Computed values

orthorhombic Au$_{5}$Ba$_{6}$Pt (Cmmm) | DFT-r2SCAN | number of 5p electrons per barium atom in filled states 6.0 | band center ε_5p − E$_{F}$ of occupied Ba states -14.29 eV | number of 5d electrons per platinum atom in filled states 9.5 | band center ε_5d − E$_{F}$ of occupied Pt states -2.59 eV | number of 5d electrons per gold atom in filled states 9.8 | band center ε_5d − E$_{F}$ of occupied Au states -4.64 eV
monoclinic C$_{3}$H$_{3}$N$_{3}$O$_{2}$ (P2$_{1}$/c) | r2SCAN+rVV10 | number of 2p electrons per carbon atom in filled states 2.5 | occupied C 2p band center relative to the valence band maximum -4.86 eV | number of 1s electrons per hydrogen atom in filled states 0.6 | occupied H 1s band center relative to the valence band maximum -6.76 eV | number of 2p electrons per oxygen atom in filled states 4.4 | occupied O 2p band center relative to the valence band maximum -3.16 eV
tetragonal Ga$_{2}$HfPt$_{9}$ (P4/mmm) | DFT-r2SCAN | number of 5d electrons per hafnium atom in filled states 2.9 | band center ε_5d − E$_{F}$ of occupied Hf states -3.89 eV | number of 5d electrons per platinum atom in filled states 8.9 | band center ε_5d − E$_{F}$ of occupied Pt states -3.52 eV | number of 4s electrons per gallium atom in filled states 1.3 | band center ε_4s − E$_{F}$ of occupied Ga states -6.87 eV
Y2Rh3Ir3B4 (P2/m) | DFT-r2SCAN | number of 4d electrons per yttrium atom in filled states 2.0 | band center ε_4d − E$_{F}$ of occupied Y states -3.09 eV | number of 4d electrons per rhodium atom in filled states 8.2 | band center ε_4d − E$_{F}$ of occupied Rh states -3.30 eV | number of 5d electrons per iridium atom in filled states 7.8 | band center ε_5d − E$_{F}$ of occupied Ir states -3.72 eV
LaNiPtAl2 (P4/nmm) | DFT-r2SCAN | number of 5d electrons per lanthanum atom in filled states 2.2 | band center ε_5d − E$_{F}$ of occupied La states -2.66 eV | number of 4f electrons per lanthanum atom in filled states 0.2 | band center ε_4f − E$_{F}$ of occupied La states -2.00 eV | number of 3d electrons per nickel atom in filled states 8.9 | band center ε_3d − E$_{F}$ of occupied Ni states -1.97 eV
rhombohedral C$_{24}$H$_{31}$BN$_{9}$Tl (R3m) | r2SCAN+rVV10 | number of 6s electrons per thallium atom in filled states 1.9 | occupied Tl 6s band center relative to the valence band maximum -2.48 eV | number of 6p electrons per thallium atom in filled states 0.6 | occupied Tl 6p band center relative to the valence band maximum -2.22 eV | number of 2p electrons per boron atom in filled states 1.8 | occupied B 2p band center relative to the valence band maximum -4.68 eV
tetragonal FeLaPdSi$_{2}$ (I$\bar{4}$m2) | DFT-r2SCAN | number of 5d electrons per lanthanum atom in filled states 2.3 | band center ε_5d − E$_{F}$ of occupied La states -2.69 eV | number of 4f electrons per lanthanum atom in filled states 0.2 | band center ε_4f − E$_{F}$ of occupied La states -2.07 eV | number of 3d electrons per iron atom in filled states 6.7 | band center ε_3d − E$_{F}$ of occupied Fe states -2.63 eV
monoclinic CSc$_{4}$Se (C2/c) | DFT-r2SCAN | number of 3d electrons per scandium atom in filled states 1.8 | band center ε_3d − E$_{F}$ of occupied Sc states -1.75 eV | number of 2p electrons per carbon atom in filled states 3.5 | band center ε_2p − E$_{F}$ of occupied C states -2.63 eV | number of 4p electrons per selenium atom in filled states 4.7 | band center ε_4p − E$_{F}$ of occupied Se states -4.91 eV
hexagonal Ge$_{3}$O$_{9}$TiTl$_{2}$ (P6$_{3}$/m) | DFT-r2SCAN | number of 6s electrons per thallium atom in filled states 1.9 | occupied Tl 6s band center relative to the valence band maximum -2.68 eV | number of 6p electrons per thallium atom in filled states 0.5 | occupied Tl 6p band center relative to the valence band maximum -2.69 eV | number of 3d electrons per titanium atom in filled states 1.9 | occupied Ti 3d band center relative to the valence band maximum -3.35 eV
Ag3Ga2Sn2 (P-1) | DFT-r2SCAN | number of 5s electrons per tin atom in filled states 1.6 | band center ε_5s − E$_{F}$ of occupied Sn states -6.76 eV | number of 5p electrons per tin atom in filled states 2.5 | band center ε_5p − E$_{F}$ of occupied Sn states -3.13 eV
C12H32N2O20P4Sn6 (P-1) | r2SCAN+rVV10 | number of 2p electrons per nitrogen atom in filled states 3.1 | occupied N 2p band center relative to the valence band maximum -7.61 eV | number of 1s electrons per hydrogen atom in filled states 0.6 | occupied H 1s band center relative to the valence band maximum -5.97 eV | number of 5s electrons per tin atom in filled states 1.6 | occupied Sn 5s band center relative to the valence band maximum -3.52 eV
cubic C$_{3}$Gd$_{2}$O$_{9}$ (I2$_{1}$3) | DFT-r2SCAN | number of 5d electrons per gadolinium atom in filled states 1.1 | occupied Gd 5d band center relative to the valence band maximum -3.04 eV | number of 4f electrons per gadolinium atom in filled states 7.1 | occupied Gd 4f band center relative to the valence band maximum -2.27 eV | number of 2p electrons per carbon atom in filled states 1.4 | occupied C 2p band center relative to the valence band maximum -5.29 eV
monoclinic Ga$_{2}$PdSn (P2$_{1}$/m) | DFT-r2SCAN | number of 5s electrons per tin atom in filled states 1.4 | band center ε_5s − E$_{F}$ of occupied Sn states -6.93 eV | number of 5p electrons per tin atom in filled states 2.2 | band center ε_5p − E$_{F}$ of occupied Sn states -3.75 eV
monoclinic AuCl$_{5}$Ga (C2/c) | r2SCAN+rVV10 | number of 5d electrons per gold atom in filled states 9.3 | band center ε_5d − E$_{F}$ of occupied Au states -3.76 eV | number of 4s electrons per gallium atom in filled states 0.9 | band center ε_4s − E$_{F}$ of occupied Ga states -9.38 eV | number of 4p electrons per gallium atom in filled states 1.5 | number of 3p electrons per chlorine atom in filled states 5.4
tetragonal GePt$_{5}$V (P4/mmm) | DFT-r2SCAN | number of 3d electrons per vanadium atom in filled states 3.7 | band center ε_3d − E$_{F}$ of occupied V states -2.48 eV | number of 5d electrons per platinum atom in filled states 9.0 | band center ε_5d − E$_{F}$ of occupied Pt states -3.79 eV | number of 4s electrons per germanium atom in filled states 1.4 | band center ε_4s − E$_{F}$ of occupied Ge states -10.22 eV
tetragonal Ga$_{8}$In (I4/mmm) | DFT-r2SCAN | number of 5s electrons per indium atom in filled states 1.1 | band center ε_5s − E$_{F}$ of occupied In states -4.77 eV | number of 5p electrons per indium atom in filled states 1.7 | band center ε_5p − E$_{F}$ of occupied In states -4.57 eV | number of 4s electrons per gallium atom in filled states 1.3 | band center ε_4s − E$_{F}$ of occupied Ga states -5.11 eV
YNiGe3 (Cmmm) | DFT-r2SCAN | number of 4p electrons per germanium atom in filled states 2.8 | band center ε_4p − E$_{F}$ of occupied Ge states -3.76 eV
KNaNdNbO5 (P4/nmm) | DFT-r2SCAN | number of 3p electrons per potassium atom in filled states 6.0 | occupied K 3p band center relative to the valence band maximum -12.70 eV | number of 5d electrons per neodymium atom in filled states 1.2 | occupied Nd 5d band center relative to the valence band maximum -2.58 eV | number of 4d electrons per niobium atom in filled states 2.6 | occupied Nb 4d band center relative to the valence band maximum -3.36 eV
cubic Br$_{6}$H$_{8}$N$_{2}$Re (Fm$\bar{3}$m) | r2SCAN+rVV10 | number of 2p electrons per nitrogen atom in filled states 4.2 | occupied N 2p band center relative to the valence band maximum -9.02 eV | number of 1s electrons per hydrogen atom in filled states 0.4 | occupied H 1s band center relative to the valence band maximum -9.02 eV | number of 5d electrons per rhenium atom in filled states 5.1 | occupied Re 5d band center relative to the valence band maximum -2.88 eV
orthorhombic potassium metaplumbate (K$_{2}$PbO$_{3}$) (Cmc2$_{1}$) | DFT-r2SCAN | number of 3p electrons per potassium atom in filled states 6.0 | occupied K 3p band center relative to the valence band maximum -11.81 eV | number of 6s electrons per lead atom in filled states 1.0 | occupied Pb 6s band center relative to the valence band maximum -6.21 eV | number of 6p electrons per lead atom in filled states 1.0 | occupied Pb 6p band center relative to the valence band maximum -2.36 eV
orthorhombic Br$_{2}$INa$_{3}$ (Immm) | r2SCAN+rVV10 | number of 5p electrons per iodine atom in filled states 5.7 | occupied I 5p band center relative to the valence band maximum -0.94 eV | number of 4p electrons per bromine atom in filled states 5.7 | occupied Br 4p band center relative to the valence band maximum -1.54 eV
tetragonal Cu$_{2}$GdSi$_{2}$ (I4/mmm) | DFT-r2SCAN | number of 3p electrons per silicon atom in filled states 3.2 | band center ε_3p − E$_{F}$ of occupied Si states -3.60 eV
monoclinic Mo$_{2}$NiRh$_{6}$ (C2/m) | DFT-r2SCAN | number of 4d electrons per molybdenum atom in filled states 5.1 | band center ε_4d − E$_{F}$ of occupied Mo states -3.15 eV | number of 3d electrons per nickel atom in filled states 8.8 | band center ε_3d − E$_{F}$ of occupied Ni states -1.82 eV | number of 4d electrons per rhodium atom in filled states 8.2 | band center ε_4d − E$_{F}$ of occupied Rh states -3.12 eV
triclinic NaO$_{7}$S$_{2}$Tl (P$\bar{1}$) | DFT-r2SCAN | number of 6s electrons per thallium atom in filled states 1.9 | occupied Tl 6s band center relative to the valence band maximum -1.60 eV | number of 6p electrons per thallium atom in filled states 0.4 | occupied Tl 6p band center relative to the valence band maximum -3.73 eV | number of 3p electrons per sulfur atom in filled states 1.3 | occupied S 3p band center relative to the valence band maximum -6.27 eV
tetragonal Cd$_{2}$Eu$_{4}$PbTl (P4/mmm) | DFT-r2SCAN | number of 6s electrons per thallium atom in filled states 1.3 | band center ε_6s − E$_{F}$ of occupied Tl states -6.68 eV | number of 6p electrons per thallium atom in filled states 2.4 | band center ε_6p − E$_{F}$ of occupied Tl states -1.29 eV | number of 6s electrons per lead atom in filled states 1.5 | band center ε_6s − E$_{F}$ of occupied Pb states -8.51 eV
LaMg3Si2 (C2/m) | DFT-r2SCAN | number of 5d electrons per lanthanum atom in filled states 2.4 | band center ε_5d − E$_{F}$ of occupied La states -2.37 eV | number of 4f electrons per lanthanum atom in filled states 0.2 | band center ε_4f − E$_{F}$ of occupied La states -1.52 eV | number of 3p electrons per silicon atom in filled states 3.9 | band center ε_3p − E$_{F}$ of occupied Si states -2.53 eV
hexagonal B$_{2}$Ni$_{7}$Yb$_{3}$ (P6$_{3}$/mmc) | DFT-r2SCAN | number of 2p electrons per boron atom in filled states 2.6 | band center ε_2p − E$_{F}$ of occupied B states -4.36 eV
tetragonal HfIn$_{6}$Sc (P4/mmm) | DFT-r2SCAN | number of 3d electrons per scandium atom in filled states 2.0 | band center ε_3d − E$_{F}$ of occupied Sc states -1.92 eV | number of 5d electrons per hafnium atom in filled states 3.2 | band center ε_5d − E$_{F}$ of occupied Hf states -2.38 eV | number of 5s electrons per indium atom in filled states 1.1 | band center ε_5s − E$_{F}$ of occupied In states -5.90 eV
tetragonal Al$_{9}$LaRh$_{2}$ (I4$_{1}$/amd) | DFT-r2SCAN | number of 5d electrons per lanthanum atom in filled states 2.4 | band center ε_5d − E$_{F}$ of occupied La states -2.66 eV | number of 4f electrons per lanthanum atom in filled states 0.2 | band center ε_4f − E$_{F}$ of occupied La states -1.50 eV | number of 4d electrons per rhodium atom in filled states 8.5 | band center ε_4d − E$_{F}$ of occupied Rh states -3.52 eV
monoclinic AlPtY$_{2}$ (P2$_{1}$/m) | DFT-r2SCAN | number of 4d electrons per yttrium atom in filled states 2.0 | band center ε_4d − E$_{F}$ of occupied Y states -2.04 eV | number of 5d electrons per platinum atom in filled states 8.9 | band center ε_5d − E$_{F}$ of occupied Pt states -3.57 eV | number of 3p electrons per aluminum atom in filled states 2.4 | band center ε_3p − E$_{F}$ of occupied Al states -1.94 eV
monoclinic Ag$_{3}$In$_{2}$Sn$_{2}$ (C2/m) | DFT-r2SCAN | number of 4d electrons per silver atom in filled states 9.8 | band center ε_4d − E$_{F}$ of occupied Ag states -5.38 eV | number of 5s electrons per indium atom in filled states 1.3 | band center ε_5s − E$_{F}$ of occupied In states -5.57 eV | number of 5p electrons per indium atom in filled states 2.1 | band center ε_5p − E$_{F}$ of occupied In states -3.66 eV
rhombohedral MgOSc$_{2}$ (R3m) | DFT-r2SCAN | number of 3d electrons per scandium atom in filled states 1.9 | band center ε_3d − E$_{F}$ of occupied Sc states -1.73 eV | number of 2p electrons per oxygen atom in filled states 4.9 | band center ε_2p − E$_{F}$ of occupied O states -6.76 eV